Computed values

| Compound | Space group | Case | Theory | Reciprocal of the direction-averaged inverse hole effective mass [m_e] |
|---|---|---|---|---|
| In2BAlN4 | Pm | - | PBEsol | 0.440 |
| Hf3ZrS8 | P-3m1 | using the Hf3TiS8 cell parameters | r2SCAN+rVV10 | 0.683 |
| demicheleite-(I) (BiSI) | - | - | LDA | 1.327 |
| Sn2CdZnO4 | Cm | - | PBEsol | 0.943 |